Simulation summary

We ran r²SCAN on K<sub>3</sub>GdF<sub>6</sub> in P2<sub>1</sub>/c and found that its mean atomic volume is 18.9 Å³ per atom. We ran PBE on Sr4MnO5 in Pmmm and found that its maximum local moment m<sub>max</sub> is 2.42 μ_B, its saturation magnetization is 0.00 T, its unsigned degree of spin polarisation at E<sub>F</sub> is 0.0 % and its energy of the lowest non-ferromagnetic order relative to the ferromagnetic state is -78 meV per magnetic atom. We ran r²SCAN0 on Rb2LiAlF6 in P-3m1 and found that its calculated direct band gap is 10.86 eV, its calculated density is 3.69 g/cm3 and its energy above the lowest-energy combination of other phases is 22 meV/atom. We ran PBE on Zr<sub>2</sub>V<sub>3</sub>Mn in R-3m and found that its calculated E<sub>g</sub> is 0.00 eV. We ran r²SCAN+rVV10 on RbGeH<sub>3</sub> in P2<sub>1</sub>/m and found that its E<sub>form</sub> is -0.20 eV atom⁻¹. In experiments on YMnO3 (hexagonal, P63cm), the density is 5.14 g/cm³ (single crystal). When YMnO3 in P21/m is calculated with r²SCAN+U+rVV10, the calculated density is 5.74 g/cm3 and the energy above the lowest-energy combination of other phases is 46 meV/atom. We ran r²SCAN+U on Co3Fe2F15 in P-1 and found that its E<sub>form</sub> is -2.31 eV atom⁻¹. When NaRuO<sub>3</sub> in Pnna is calculated with r²SCAN, the magnetic moment is 0.20 μ_B/atom. We ran HSE06 on YRhTe in F-43m and found that its calculated direct band gap is 0.88 eV. When CdFeF<sub>6</sub> in P-1 is calculated with r²SCAN+U, the magnetic moment is 0.50 μ_B/atom. We ran HSE06 on KAuO in I4/mmm and found that its calculated direct band gap is 3.04 eV. When NaCuBe<sub>2</sub>As<sub>2</sub> in P-3m1 is calculated with HSEsol, the magnetic moment is 0.00 μ_B/atom.